Formula & Symmetry & Method & net magnetic moment μ [μB/atom] \\
\hline
orthorhombic V3N2 & No. 31 & r²SCAN & 0.00 \\